Computed values

| Compound | Symmetry | Functional | min. optical phonon freq. at Γ (imag. as negative) [cm⁻¹] |
|---|---|---|---|
| Mg5Ag6Pb | Immm | PET-MAD-S 1.6 (machine-learned potential) | 19.90 |